With HSE06 hybrid DFT, we obtain for an O atom (bonded to 1 Zn at 1.98 Å, 1 Hf at 2.01 Å and 1 In at 2.11 Å; 6.5 Å from the defect's centre; 0.7 Å into the amorphous In3GaZn2O8 from the interface) at an O vacancy with added 2 H (charge +4; 0.3 Å into the amorphous In3GaZn2O8 from the interface) in a stack of amorphous HfO2 on amorphous In3GaZn2O8 (remark: one small model of the interface; includes a wider rearrangement of the stack; the passivant doesn't stay bonded at the defect) a ground-state IAO charge of O of -0.95 e. Calculations on an O atom (bonded to 1 Al at 1.71 Å and 2 Ga at 1.97 to 2.03 Å; 0.4 Å into the GaSb from the interface) in a stack of Ga-terminated GaSb(001) capped with Al2O3 with HSE06 hybrid DFT (remark: one small model of the interface) yield a ground-state IAO charge of O of -0.90 e. With HSE06 hybrid DFT, we obtain for an O atom (bonded to 1 Ga at 1.89 Å, 1 Zn at 2.07 Å and 1 In at 2.07 Å; 2.8 Å from the defect's centre; 2.5 Å into the amorphous InGaZnO4 from the interface) at an O vacancy with added N (charge -1; at the interface) in a stack of amorphous SiO2 on amorphous InGaZnO4 (remark: one small model of the interface; includes a wider rearrangement of the stack) a ground-state IAO charge of O of -0.93 e. Calculations on an O atom (bonded to 2 Si at 1.60 to 1.61 Å with an angle of 134°; 6.0 Å into the amorphous SiO2 from the interface) in a stack of a-SiO2 on (001)-oriented β-Ga2O3 with HSE06 hybrid DFT (remark: one small model of the interface) yield a ground-state IAO charge of O of -0.93 e.